Simulation summary

Compound & Symmetry & Functional & Net moment [μB/atom] \\
\hline
YMgScO4 & Cmc21 & PBE & 0.00 \\